Computed values

Within r²SCAN+U, Ba4Co2Sc2O11 (R-3m) is found to have a calculated E_g (direct) of 1.69 eV.
LiVF6 (R-3) was studied in r²SCAN+U, where its mean atomic volume equals 12 A^3/atom.
Within r²SCAN+rVV10, K2MgB3P5 (P2_1) is found to have a rigidity modulus of 33.1 GPa and a Young's modulus of elasticity of 82.8 GPa.
MnCoB2 (P2_1/m) was studied in r2SCAN meta-GGA, where its D_calc equals 7.01 g/cm^3, its formation energy with respect to competing phases equals 70 meV per atom, its cohesive energy (E_coh) equals 5.39 eV atom⁻¹ and its electronic DOS g(E_F) equals 0.38 per eV per atom.
titanium trifluoride (TiF3) (P6_3/mcm) was studied in r²SCAN+rVV10, where its site magnetic moment (max.) equals 0.47 μB, its magnetization equals 0.00 T and its energy of the lowest non-ferromagnetic order relative to the ferromagnetic state equals -66 meV per magnetic atom.
Within r2SCAN meta-GGA, Ca3EuN2I2 (Pm) is found to have a formation energy per atom of -1.4 eV atom⁻¹.
Within r²SCAN+D4, SbIBr2Cl8 (P-1) is found to have a formation energy per atom of -0.5 eV atom⁻¹.
K3InBr4 (I4/mmm) was studied in an optimally tuned hybrid with spin-orbit coupling, where its calculated band-gap energy equals 4.0 eV.